Simulation summary

PBE run on AlZn2Pt3 (space group P4/mmm), on the lattice of Ni3Zn2Al finished: average nearest-neighbor distance = 2.496 Å, average distance from the Pt site to its first coordination shell = 2.651 Å
r²SCAN run on Pb3As2O8 (space group C2), on the lattice of Pb3V2O8 finished: average nearest-neighbor distance = 1.867 Å, average distance from the As site to its 4 nearest neighbors = 1.706 Å
PBEsol run on NaGaI4, sheet, on the lattice of NaAlI4 finished: average nearest-neighbor distance = 2.822 Å, z_max − z_min of the atomic positions = 3.289 Å, average distance from the Ga site to its 6 nearest neighbors = 2.808 Å
PBEsol run on CoLa2SiO6 (space group P4/mmm), on the lattice of La2CoTiO6 finished: average nearest-neighbor distance = 2.003 Å, average distance from the Si site to its 6 nearest neighbors = 1.855 Å
PBEsol run on Al2B2N3P (space group Amm2), on the lattice of Ga2B2N3P finished: average nearest-neighbor distance = 1.776 Å, average distance from the Al site to its 4 nearest neighbors = 1.989 Å
PBEsol run on WO2 (space group Pa-3), on the lattice of SnO2 finished: average nearest-neighbor distance = 2.091 Å, average distance from the W site to its 6 nearest neighbors = 2.091 Å
PBEsol run on Pb2SiGe3 (space group P3m1), on the lattice of Sn2SiGe3 finished: average nearest-neighbor distance = 2.457 Å, average distance from the Pb site to its 4 nearest neighbors = 2.674 Å
PBEsol run on Al2GaB2N5 (space group R3m), on the lattice of InAl2B2N5 finished: average nearest-neighbor distance = 1.738 Å, average distance from the Ga site to its 4 nearest neighbors = 1.938 Å
PBE run on In3Au2CuSn6 (space group P-3m1), on the lattice of Pd3Au2CuSn6 finished: average nearest-neighbor distance = 2.707 Å, average distance from the In site to its 8 nearest neighbors = 2.889 Å
PBEsol run on Cu2FeWSb2 (space group P4mm), +4.5% uniaxial strain along [110], other dimensions held finished: average nearest-neighbor distance = 2.588 Å, distance from copper to the closest atom in its first coordination shell = 2.524 Å, distance from Cu to its farthest first-shell neighbor = 2.670 Å
PBEsol run on PbB2SiO6 (space group R-3), on the lattice of PbB2GeO6 finished: average nearest-neighbor distance = 1.560 Å, average distance from the Si site to its 6 nearest neighbors = 1.816 Å
PBEsol run on Ni2CaP2 (space group I4/mmm), +3.6% uniaxial strain along [001], other dimensions held finished: average nearest-neighbor distance = 2.415 Å, distance from calcium to the closest atom in its first coordination shell = 2.983 Å, distance from Ca to its farthest first-shell neighbor = 3.079 Å